Q: What does diffusion Monte Carlo on cohesion (with LDA's fixed nodes) give for MgB$_{2}$C$_{3}$ [C2/c, No. 15]?
A: The DMC cohesive energy is 6.21 eV/atom.